r2SCAN+rVV10 predicts that CsPt<sub>2</sub>Te<sub>3</sub> in R-3m has an incompressibility of 27 GPa.